{"compound": "β-Si3N4", "space_group": "P63/m", "system": "B on Si's site next to a vacancy of N, charge -1, spin 1/2, on the N site with 3 Si at a mean 1.73 Å, about Cs symmetry, nucleus: N with 3 Si at 1.73 to 1.74 Å, 4.3 Å from the atom with the most spin, mean of 2 alike", "method": "r2SCAN on HSE06 geometries", "remark": "this charge is never the stable one", "¹⁴N nuclear quadrupole coupling constant [MHz]": -2.27, "spin density integrated over the atom's Voronoi cell [electrons]": 0.006}